PET-OMat-S (machine-learned potential) predicts that Hf2CoSb [No. 11] has a bulk elastic modulus of 117 GPa. PET-OMat-S (machine-learned potential) gives Mo2CoNi [Pmm2] a bulk elastic modulus of 240 GPa.